{"formula": "4H-SiC", "sg": "P6_3mc, hexagonal", "case": "I-for-C substitution (IC), 4H polytype, hexagonal (h) C site, charge +3, no free-carrier scattering, 1e20 defects/cm³", "xc": "PBEsol (partly with r²SCAN force constants) + T-matrix and Boltzmann transport", "remark": "the same calculation in r2SCAN missed its lab check on dopants that give free carriers; the defect's scattering is probably a little low; from a small supercell, whose images affect the defect strongly", "average inverse relaxation time for phonon-defect scattering at 2 THz [ns⁻¹]": 2.9, "average inverse relaxation time for phonon-defect scattering at 3 THz [ns⁻¹]": 61, "average inverse relaxation time for phonon-defect scattering at 4 THz [ns⁻¹]": 610, "average inverse relaxation time for phonon-defect scattering at 6 THz [ns⁻¹]": 65, "average inverse relaxation time for phonon-defect scattering at 8 THz [ns⁻¹]": 140, "average inverse relaxation time for phonon-defect scattering at 12 THz [ns⁻¹]": 140}